DFT results

When $\mathrm{Sn_{P}}$ in chalcopyrite magnesium germanium diphosphide (1 out of 16) is calculated with DFT (PBEsol), the substitution energy is 1.7 eV. We ran hybrid DFT (HSE06) on $\mathrm{Vac_{Pd}}^{×}$ (site 1 of 3) in Ca$_2$Pd$_4$CuAs$_3$ (P$\bar{4}$m2) (simulation box of 30 atoms) and found that its density of states N(E) averaged over approximately E$_F$ ± 0.4 eV is 0.387 states/eV per atom. When $\mathrm{Vac_{Ba}}^{×}$ (site 2 of 2) in barium dibromide (P31m) (simulation box of 27 atoms) is calculated with DFT (PBEsol), the computed largest spacing between adjacent energy levels near the Fermi level is 4.113 eV and the computed HOMO-LUMO energy gap ΔE$_{HL}$ is 0.000 eV. When Nb$_6$Zn$_2$Mg$_3$In (I4mm) is calculated with PET-OMat-S (machine-learned potential), the Voigt–Reuss–Hill shear modulus is 36.46 GPa, the E$_{Hill}$ is 98.54 GPa, the highest Γ-point phonon frequency of the simulation cell is 322.8 cm-1, the mixing energy relative to Nb$_3$ZnIn$_2$ and Nb$_3$ZnMg$_2$ in the P4/mmm structure is -34.05 meV per atom and the polycrystalline Poisson's ratio ν (Hill average) is 0.351. When a ScPtGe(001) slab (Pnma) (3.7-Å-thick slab) is calculated with DFT (r2SCAN), the specific surface energy is 1.6 J/m^2. We ran DFT (r2SCAN) on Fe substituting for Mn in SrMnP (P4/nmm) (1 in 8) (remark: doubtful) and found that its substitution energy is -0.1 eV. We ran DD-r²SCANH on $\mathrm{Zn_{Sn}}^{×}$ (site 2 of 2) in Cd$_3$ZnSn$_2$O$_8$ (Pm) (simulation box of 28 atoms) and found that its computed largest spacing between adjacent energy levels near the Fermi level is 1.124 eV, its computed HOMO-LUMO energy gap ΔE$_{HL}$ is 0.000 eV, its net spin magnetisation per cell is 2 Bohr magnetons and its largest local magnetic moment (spin contribution) is 0.367 Bohr magnetons. We ran DFT (r2SCAN) on $\mathrm{Ga_{Se}}^{×}$ (site 1 of 2) in Y$_6$GaAs$_2$Se$_3$ (C2/m) (36-site supercell, all Δμ = 0 relative to the elemental phases) and found that its E$_{form}$ is 3.3 eV. We ran DFT (r2SCAN) on $\mathrm{Ca_{Mg}}$ in MgLa$_4$Zn (P4/mmm) (1 out of 4) and found that its density of states N(E) averaged over approximately E$_F$ ± 0.4 eV is 1.220 states/eV per atom. We ran DFT (PBEsol) on Ni$_2$ZnAl$_2$ (P4/mbm) and found that its density of states N(E) averaged over approximately E$_F$ ± 0.4 eV is 0.256 states/eV per atom. When the (100) surface of TaCo3 (I4/mmm) (3.6 Å film) is calculated with DFT (PBEsol), the density of states N(E) averaged over approximately E$_F$ ± 0.2 eV is 1.582 states/eV per atom, the spin polarisation near the Fermi level is -38.40 % and the largest local magnetic moment (spin contribution) is 0.839 Bohr magnetons. We ran HISS on a (10-10) film of Mo2GaC (about 8 Å thick, with In for the outermost Ga) and found that its density of states N(E) averaged over approximately E$_F$ ± 0.2 eV is 0.489 states/eV per atom.